Simulation summary

Compound & Symmetry & Case & Functional & Result \\
\hline
TaAlSrO$_{5}$ & C2/c & evaluated at temperature T = 300 K & r2SCAN & lattice thermal conductivity (κ$_{l}$) along [100] 4.9 W m-1 K-1; b-direction phonon thermal conductivity k$_{ph}$ 3.1 W m-1 K-1; lattice thermal conductivity κ$_{l}$ in the c direction 4.7 W m-1 K-1 \\
In$_{2}$CaP$_{2}$ & R$\bar{3}$m & evaluated at temperature T = 300 K & r²SCAN+rVV10 & κ$_{lat}$ 7.4 W m-1 K-1; κ$_{L}$ (isotopically pure) 7.4 W m-1 K-1; lattice thermal conductivity of a polycrystal with 100 nm grains 3.8 W m-1 K-1; lattice thermal diffusivity (D$_{lat}$) 4.7 mm²/s; ρc_v 1.56 MJ/(m³ K); heat-capacity-weighted anharmonic linewidth-to-frequency ratio in percent 1.5 \\